Simulation summary

We ran r2SCAN on Pr2Co7B3 (P6/mmm) and found that its occupation n_5d per Pr atom is 2.5, its centre of gravity of the occupied Pr 5d states with respect to the Fermi energy is -2.90 eV, its occupation n_3d per Co atom is 7.8, its centre of gravity of the occupied Co 3d states with respect to the Fermi energy is -2.28 eV, its occupation n_2p per B atom is 2.6 and its centre of gravity of the occupied B 2p states with respect to the Fermi energy is -3.82 eV.

When CsPb(CO3)F (P-6m2) is calculated with r2SCAN, the electron band mass is 0.65 m_e.